Computed values

crystal	theory	remark	result
a-SiC$_{0.163}$ (2.503 g/cc)	r²SCAN+rVV10	a learned potential made the glass	elastic modulus 139 GPa; avg. bond length 2.236 Å; formation energy relative to the pure elements 0.266 eV atom⁻¹; scalar pressure -0.31 GPa
amorphous In34Mg30Zn25Ga11 oxide	r²SCAN+rVV10	a learned potential made the glass	mass density ρ$_{m}$ 5.411 g/cc; elastic modulus 106 GPa; avg. CN of cations 4.87; avg. bond length 2.055 Å; formation energy relative to the pure elements -2.03 eV atom⁻¹
a-GeSeS (atomic ratio Ge:Se:S = 39:42.1:18.9)	a learned potential	-	ρ$_{mass}$ 3.980 g/cc; atomic density (N) 35.45 atoms/nm³; average CN 2.764
a-AsSe (atomic ratio As:Se = 19:81)	r²SCAN with HSE06's shift	a learned potential made the glass; this method failed a lab check: Tauc gap, between like materials	calculated Tauc gap 1.51 eV